First-principles data

Y2MgCo2 (P4/mbm) was studied in r2SCAN, where its field gradient Vzz (Y) equals 6.20 ×10²¹ V/m², its field gradient's asymmetry (Y) equals 0.11, its field gradient Vzz (Mg) equals 1.13 ×10²¹ V/m², its field gradient's asymmetry (Mg) equals 0.00, its quadrupole coupling size (Mg) equals 5.44 MHz and its highest NQR line (Mg) equals 1.63 MHz.